Simulation summary

DFT-PBEsol predicts that Mg diffusion along the Σ3 (112)[1-10] symmetric tilt grain boundary in bcc Mo (remark: the same calculation in r2SCAN missed its lab check) has a relative stability of substitutional Mg (energy above the lowest-energy Mg state there) of 0.00 eV and an energy difference between the substitutional Mg–vacancy pair on Mo sites and the most stable state of Mg there of 2.44 eV.